## orthorhombic (Pca2_1) ZrO₂(001) ferroelectric capacitor with Mo(110) electrodes at zero bias, 8 cation planes thick, bcc Mo strained to fit the film, abrupt single-domain model, polarization counted from cubic fluorite, with 1/2 O added for each outermost cation at its top interface
RPBE on r2SCAN+rVV10 geometries results
remark: not checked against measurements; such voltages were far off in lab checks, mostly with the wrong sign
built-in potential V_bi (n-type Schottky barrier at the top electrode minus that at the bottom, at D = 0): -0.11 V

## shorted metal-ferroelectric-metal structure of Pca2_1 ZrO₂(001) with Ti-terminated TiN(111) as top and bottom electrodes, 8 cation planes thick, rock-salt TiN strained to fit the film, abrupt single-domain model, polarization counted from cubic fluorite, with 1 O removed for each outermost cation at its top interface
LDA on r2SCAN+rVV10 geometries results
remark: not checked against measurements; a band edge is near the Fermi level in r2SCAN+rVV10, so carriers may spill into the film; electrons in the film probably pin an interface's barrier; such voltages were far off in lab checks, mostly with the wrong sign
built-in potential V_bi (n-type Schottky barrier at the top electrode minus that at the bottom, at D = 0): 0.07 V

## shorted capacitor of wurtzite Al0.67Sc0.33N (0001) on Ti-ended TiN(111) and under W(110), 8 cation planes thick, ordered alloy with zigzag chains of the rarer cation, rock-salt TiN and bcc W strained to fit the film, abrupt single-domain model
LDA on r2SCAN+rVV10 geometries results
remark: not checked against measurements; the bottom electrode is strained by up to 5.6%; such voltages were far off in lab checks, mostly with the wrong sign
built-in potential V_bi (n-type Schottky barrier at the top electrode minus that at the bottom, at D = 0): 0.00 V

## orthorhombic (Pca2_1) Hf₀.₅Zr₀.₅O₂(111) ferroelectric capacitor with Ru(0001) electrodes at zero bias, 6 cation planes thick, ordered alloy, hcp Ru strained to fit the film, abrupt single-domain model, polarization counted from cubic fluorite, with Ta in place of the metal of the electrode's first plane at its top interface
LDA on r2SCAN+rVV10 geometries results
remark: not checked against measurements; an electrode reconstructed; such voltages were far off in lab checks, mostly with the wrong sign
built-in potential V_bi (n-type Schottky barrier at the top electrode minus that at the bottom, at D = 0): -0.56 V

## a shorted capacitor of tetragonal (P4mm) BaTiO3 (001) between Pt(001) electrodes, 17 cation planes thick, ending in BaO, fcc Pt strained to fit the film, abrupt single-domain model, with Pb in place of all the outermost cations at its top interface
LDA on r2SCAN+rVV10 geometries results
remark: not checked against measurements; such voltages were far off in lab checks, mostly with the wrong sign
built-in potential V_bi (n-type Schottky barrier at the top electrode minus that at the bottom, at D = 0): -0.15 V

## orthorhombic (Pca2_1) Hf₀.₅Zr₀.₅O₂(001) ferroelectric capacitor with W(110) electrodes at zero bias, 8 cation planes thick, ordered alloy, bcc W strained to fit the film, abrupt single-domain model, polarization counted from cubic fluorite, with Mo in place of all the outermost cations and 1 O added for each outermost cation at its top interface
RPBE on r2SCAN+rVV10 geometries results
remark: not checked against measurements; sensitive to spin; such voltages were far off in lab checks, mostly with the wrong sign
built-in potential V_bi (n-type Schottky barrier at the top electrode minus that at the bottom, at D = 0): 0.36 V

## ferroelectric orthorhombic (Pca2_1) Hf₀.₅Zr₀.₅O₂(111) sandwiched between short-circuited Rh(111) electrodes, 6 cation planes thick, ordered alloy, fcc Rh strained to fit the film, abrupt single-domain model, polarization counted from cubic fluorite, with 1/2 O added for each outermost cation at its top interface
RPBE on r2SCAN+rVV10 geometries results
remark: not checked against measurements; such voltages were far off in lab checks, mostly with the wrong sign
built-in potential V_bi (n-type Schottky barrier at the top electrode minus that at the bottom, at D = 0): 0.45 V

## shorted capacitor of tetragonal (P4mm) PbTiO₃ (001) on SrO-ended SrRuO₃(001) and under Pd(001), 17 cation planes thick, ending in TiO2, cubic perovskite SrRuO3 and fcc Pd strained to fit the film, abrupt single-domain model
r2SCAN+rVV10 results
remark: not checked against measurements; sensitive to spin; a band edge is near the Fermi level in r2SCAN+rVV10, so carriers may spill into the film; carriers spilled into the film in r2SCAN+rVV10, so barriers and fields reflect a pinned band edge, not the interface; such voltages were far off in lab checks, mostly with the wrong sign
built-in potential V_bi (n-type Schottky barrier at the top electrode minus that at the bottom, at D = 0): -0.36 V

## a shorted capacitor of tetragonal (P4mm) PbTiO3 (001) between Ir(001) electrodes, 16 cation planes thick, ending in TiO2 below and PbO above, fcc Ir strained to fit the film, abrupt single-domain model
LDA on r2SCAN+rVV10 geometries results
remark: not checked against measurements; carriers spilled into the film in r2SCAN+rVV10, so barriers and fields reflect a pinned band edge, not the interface; such voltages were far off in lab checks, mostly with the wrong sign
built-in potential V_bi (n-type Schottky barrier at the top electrode minus that at the bottom, at D = 0): 0.70 V

## a shorted capacitor of polar (Pca21) Hf0.5Zr0.5O2 (001) between Ti-ended TiN(111) electrodes, 8 cation planes thick, ordered alloy, rock-salt TiN strained to fit the film, abrupt single-domain model, polarization counted from cubic fluorite, with 1/2 O removed and 1/2 N added for each outermost cation at its top interface
TASK on r2SCAN+rVV10 geometries results
remark: not checked against measurements; such voltages were far off in lab checks, mostly with the wrong sign
built-in potential V_bi (n-type Schottky barrier at the top electrode minus that at the bottom, at D = 0): 0.20 V

## orthorhombic (Pca2_1) Hf₀.₅Zr₀.₅O₂(001) ferroelectric capacitor with Mo(110) electrodes at zero bias, 8 cation planes thick, ordered alloy, bcc Mo strained to fit the film, abrupt single-domain model, polarization counted from cubic fluorite, with Ta in place of all the outermost cations and 1/2 O added for each outermost cation at its top interface
RPBE on r2SCAN+rVV10 geometries results
remark: not checked against measurements; such voltages were far off in lab checks, mostly with the wrong sign
built-in potential V_bi (n-type Schottky barrier at the top electrode minus that at the bottom, at D = 0): 0.21 V

## ferroelectric orthorhombic (Pca2_1) Hf₀.₅Zr₀.₅O₂(111) sandwiched between short-circuited Pt(111) electrodes, 6 cation planes thick, ordered alloy, fcc Pt strained to fit the film, abrupt single-domain model, polarization counted from cubic fluorite, with 1/2 N added for each outermost cation at its top interface
PBEsol on r2SCAN+rVV10 geometries results
remark: not checked against measurements; an electrode reconstructed; such voltages were far off in lab checks, mostly with the wrong sign
built-in potential V_bi (n-type Schottky barrier at the top electrode minus that at the bottom, at D = 0): 0.09 V